Simulation summary

The Ta solute–vacancy exchange jump into a neighboring Au site of Au in Fm3̄m (jump distance 2.92 Å, fractional displacement (0, 0.5, 0.5)) was studied in PBEsol (remark: not checked against measurements; may depend on the cell's size), where its migration energy Em equals 1.55 eV.

Within HSE06 on r2SCAN geometries, the coherent twin boundary on (111) in BN in F-43m (a rotation twin, repeated every 36 Å) (remark: not checked against measurements) is found to have a computed reference band gap, defect-free bulk of 5.789 eV.

Within r2SCAN+rVV10//rev-vdW-DF2, the surface reaction SiHCl₃_ad → SiCl₃_ad + H_ad on Si-terminated MoSi₂(112) (tetragonal phase) in the presence of 12.1 coadsorbed O per nm² (surface cell area 1.24 nm²) (remark: the same calculation in rev-vdW-DF2 missed its lab check on clean surfaces' barriers; the layer has a lower arrangement that the search missed; the surface itself rearranges; may include a further rebuilding of the surface; only an estimate, as no saddle converged) is found to have an ETS relative to the gas-phase reactant of 0.37 eV.

Within PBE0-D3(BJ)/SMD//B3LYP-D4 with no outer waters and a literature proton hydration energy, [Ti(OH)(H₂O)₅]³⁺(aq) ⇌ [TiO(H₂O)₅]²⁺(aq) + H⁺(aq) (remark: the same calculation in ωB97M-V/SMD missed its lab check; the method's mean absolute error on like measurements is 4.1 log units) is found to have a pKa (25 °C) of -15.2.

Within r²SCAN, missing oxygen atom in amorphous In-Ga-Zn oxide with In, Ga and Zn in the atomic ratio 2:1:1 (independent structural model 1 with 171 atoms) (remark: a learned potential made the glass; not checked against measurements) is found to have a site-averaged energy over all O sites above the lowest-energy form found, q = +2, locally relaxed of 1.51 eV and an energy standard deviation over every O site, q = +2, local relaxation only of 0.61 eV.

Within PBEsol, Al₀.₆₇Sc₀.₃₃N (wurtzite), Y content 8.33% of cation sites (no applied stress, one SQS realization with cell contents Al₂₈Sc₁₆Y₄N₄₈) (remark: not checked against measurements) is found to have a lattice parameter a of 3.333 Å and a cell length c of 4.990 Å.

the elementary step SiClF* + * → SiF* + Cl* on CoSi₂(111) with Si termination was studied in rev-vdW-DF2 (remark: not checked against measurements), where its reaction energy with each species adsorbed separately equals 0.09 eV.

thermal ALD of Ni2Si on Ni-terminated δ-Ni2Si(100) (axes b < a < c) from Ni(tmeda)Cl2, then SiHCl3, then H2 (doses: 10 Pa for 2 s then 100 Pa for 10 s then 100 Pa for 10 s, with 5 s purges, tmeda: tetramethylethylenediamine) was studied in a mean-field microkinetic model on rev-vdW-DF2 (worse than guessing on published processes) (remark: this model missed its lab check; growth from the precursor alone may be false; the model has no sink for the precursor's carbon, so any that stays limits growth; some by-products' volatility is assumed; the precursor may go on decomposing, so the real window may end far lower; the window has gaps; a dose's limit may be the assumed depth at some temperatures), where its lower bound of the atomic layer deposition temperature window, scanned over 50–400 °C equals 75 °C.

Within TASK, interstitial H near the interface of SiO2 on Si(001) (model 2) (1.9 Å into the Si from interface 2, bonded to 2 Si at charge +1, bonded to 1 Si at charge -1) (remark: one site in one model; shallow levels aren't counted) is found to have an equilibrium trap charge state with EF at Ev of Si of 1 e and a charge state of lowest formation energy at the Si conduction band minimum of -1 e.

dissociative electron ionisation of an isolated RuF₂(CO)₂ molecule into RuF₂(CO)⁺, neutral CO and 2 outgoing electrons was studied in ωB97M-V//ωB97X-D3(BJ) (remark: not checked against measurements; a ground state's spin is unsure), where its thermodynamic threshold (T = 0 K) equals 10.39 eV.

An O atom (in C5CrO5; bonded to C, and to Ru of the surface; one of 2 alike) of reacted Cr(CO)6 (split into C5CrO5 (on Ru) and CO (on Ru)) on Ru(0001) with one hcp-bound O atom per four top-layer Ru atoms (2×2 periodicity) (adsorbed at a surface density of 0.99 × 10¹⁴ per cm²) was studied in r2SCAN+rVV10 (remark: other products may be lower), where its length of the O–C bond equals 1.23 Å, its distance from adsorbate O to the bonded surface Ru atom equals 2.12 Å and its height along the surface normal, measured from the adsorbate-free slab's topmost heavy atom equals 0.9 Å.

The reaction SiH4(g) → SiH3* + H* (dissociative adsorption) at the two atoms of one dimer (bare Si and bare Si) on clean Si₀.₇₅Ge₀.₂₅(001)-(2×1) surface, pseudomorphically strained to Si (−1.0% strain) (2.36 nm² surface cell) was studied in RPBE//r2SCAN+rVV10 (remark: not checked against measurements; one random arrangement of the alloy), where its E_ads of the unreacted molecule (negative = bound) equals -0.01 eV and its reaction energy from separated reactants to product equals -1.61 eV.

O interstitial in amorphous In-Ga-Zn-O (In:Ga:Zn = 3:1:2) (site whose relaxed geometry at charge 0 is a peroxide anion, cation neighbors In at 2.15 and 2.17 Å for one O, Zn at 2.00 Å and In at 2.26 Å for its partner) was studied in DD-PBE0 (remark: a learned potential made the glass; not checked against measurements, and a related check on crystals missed; a single hole may be bound too weakly; one site in one model), where its effective correlation energy U_eff equals -0.54 eV.

Within PBE0-D3(BJ)/SMD//B3LYP-D4 with 12 explicit outer waters, the reaction [Al(HO₂)₂(H₂O)₄]⁺ + HO₂⁻ ⇌ [Al(HO₂)₃(H₂O)₃] + H₂O in water (ligand, in any protonation state: peroxide) (remark: the same calculation in ωB97M-V/SMD missed its lab check; the method's mean absolute error on like measurements is 2.2 log units) is found to have a lg K for complex formation at 25 °C of 4.0.

Ir(111) with adsorbed GeH₄ and no other surface species or termination layer (coverage 0.98 per nm², reacted: split into GeH (on Ir) and 3 × H (on Ir), 3 Ge-H bonds opened) was studied in r2SCAN+rVV10, where its shortest interfacial Ge-Ir bond, adsorbate Ge to substrate Ir equals 2.38 Å and its shortest interfacial H-Ir bond, adsorbate H to substrate Ir equals 1.59 Å.

monoclinic (P21/c) HfO2 (clamped to the polar phase's (101) plane at 0% biaxial strain, in its own lowest orientation) was studied in LDA (remark: not checked against measurements; the monoclinic phase is strongly distorted), where its computed energy gap equals 4.62 eV.